r2SCAN with HSE06 band edges gives niobium at the aluminum position (NbAl) in ordered In₀.₅Al₀.₅P [P4̄m2] (remark: less sure for a partly filled d or f shell) a transition level above valence band (+2/+1) of 0.34 eV, a transition level below conduction band (+2/+1) of 1.93 eV, a transition level above valence band (+1/0) of 0.88 eV, a transition level below conduction band (+1/0) of 1.39 eV, a transition level above valence band (0/-1) of 2.15 eV and a transition level below conduction band (0/-1) of 0.12 eV. HSE06 predicts that iridium at the lithium position (IrLi) in rhombohedral lithium niobate [R3c] (remark: spin-orbit coupling matters here, and is left out; less sure for a partly filled d or f shell; an unsure finite-size correction; the carriers may be the host's own; a charge may not be stable; the host's gap is unsure) has a transition level above valence band (+6/+5) of 0.37 eV and a transition level below conduction band (+6/+5) of 4.76 eV. r2SCAN predicts that the beryllium–phosphorus complex (BeGa–PN) in wurtzite gallium nitride [P6₃mc] (ground-state configuration in each charge state) (remark: not checked against measurements) has a transition level above valence band (+1/0) of 0.09 eV, a pressure coefficient of the transition level's height above the valence band (+1/0) of -8 meV/GPa and a pressure coefficient of the transition level's depth below the conduction band (+1/0) of 43 meV/GPa. r2SCAN predicts that vanadium at the aluminum position in α-alumina [R3̄c] (ground-state configuration in each charge state) (remark: not checked against measurements) has a transition level above valence band (0/-1) of 4.36 eV, a pressure coefficient of the transition level's height above the valence band (0/-1) of 17 meV/GPa and a pressure coefficient of the transition level's depth below the conduction band (0/-1) of 33 meV/GPa. r2SCAN with HSE06 band edges predicts that the aluminum interstitial (Alᵢ) in ordered Hf₀.₅Zr₀.₅O₂ [P1̄] (alloy with an ordered atomic arrangement) (remark: a lower state may be missing; a charge may not be stable; the host's gap may be too narrow; the carriers probably lie mostly on the host's atoms) has a transition level above valence band (0/-1) of 5.05 eV and a transition level below conduction band (0/-1) of 0.32 eV. DD-RSH-CAM gives arsenic at the oxygen position (AsO) in tetragonal lead titanate (site 1b, first coordination shell 1 × Ti, average site–Ti distance 1.76 Å) (remark: an unsure finite-size correction; this method missed its lab check) a transition level above valence band (+7/+5) of 0.92 eV and a transition level below conduction band (+7/+5) of 2.94 eV. dielectric-dependent range-separated hybrid r2SCAN predicts that an adatom of Te on free-standing monolayer 2H-WSe2 (remark: such values missed their lab check) has a transition level above valence band (0/-1) of 2.34 eV, a transition level below conduction band (0/-1) of 0.23 eV and a transition level relative to the vacuum level (0/-1) of -3.42 eV. r2SCAN+rVV10 with HSE06 band edges predicts that iridium at the indium position (IrIn) in indium antimonide-I (remark: an unsure finite-size correction; spin-orbit coupling matters here, and is left out; less sure for a partly filled d or f shell; this method missed its lab check) has a transition level above valence band (+1/0) of 0.24 eV and a transition level below conduction band (+1/0) of 0.12 eV. DD-PBE0 on r2SCAN geometries predicts that an isolated Ir atom dissolved in low-density a-SiO₂ (cell average, taking the minimum-energy configuration from each cell) (remark: not checked against measurements; the glass is a bond-switching model) has a transition level above valence band (+2/+1) of 4.32 eV, a transition level above valence band (+1/0) of 5.15 eV and a transition level above valence band (0/-1) of 7.97 eV. HSE06 predicts that Ge on Y's site next to a vacancy of O in cubic Y2O3 [Ia-3] (in its lowest form at each charge) (remark: not checked against measurements) has a transition level above valence band (+1/-1) of 4.34 eV, a pressure coefficient of the transition level's height above the valence band (+1/-1) of 27 meV/GPa and a pressure coefficient of the transition level's depth below the conduction band (+1/-1) of 2 meV/GPa. r2SCAN predicts that the nitrogen–tin complex (NO–SnGa) in IGZO [P2/m] (ordered-cation cell, O site, neighbours 2 Ga + 2 Zn, d_avg = 2.03 Å, M = 1 μB (q = +1), M = 0 μB (q = 0), metastable at q = 0) (remark: this method missed its lab check) has a transition level above valence band (+1/0) of 0.56 eV and a transition level below conduction band (+1/0) of 1.24 eV. r2SCAN with HSE06 band edges + a polaron self-interaction correction gives barium at the magnesium position (BaMg) in ordered Mg₀.₁₂₅Zn₀.₈₇₅Se [F4̄3m] (alloy with an ordered atomic arrangement) (remark: may be too deep; the host's gap may be too narrow) a transition level above valence band (+1/0) of 0.44 eV and a transition level below conduction band (+1/0) of 2.05 eV. HSE06 gives indium at the aluminum position (InAl) in rhombohedral lanthanum aluminate (remark: r2SCAN misplaces the host's 4f levels; the host's gap may be too narrow) a transition level above valence band (+1/0) of 0.21 eV and a transition level below conduction band (+1/0) of 5.27 eV. r2SCAN gives the boron–magnesium complex (BSi–MgSi) in 4H-silicon carbide (ground-state configuration in each charge state) (remark: the spin is unsure; not checked against measurements) a transition level above valence band (-1/-2) of 0.87 eV, a pressure coefficient of the transition level's height above the valence band (-1/-2) of 3 meV/GPa and a pressure coefficient of the transition level's depth below the conduction band (-1/-2) of 0 meV/GPa. HISS predicts that boron at the silicon position (BSi) in sinoite (disilicon dinitride oxide) (spin magnetic moments of 2 and 1 μB in charge states +1 and 0, respectively) (remark: this method missed its lab check) has a transition level above valence band (+1/0) of 0.71 eV and a transition level below conduction band (+1/0) of 6.72 eV. r2SCAN gives substitutional selenium (SeC) in carbon [Fd3̄m] (spin magnetic moments of 1 and 0 μB in charge states -1 and -2, respectively, metastable in charge state -1) (remark: this method missed its lab check) a transition level above valence band (-1/-2) of 4.34 eV and a transition level below conduction band (-1/-2) of 0.02 eV.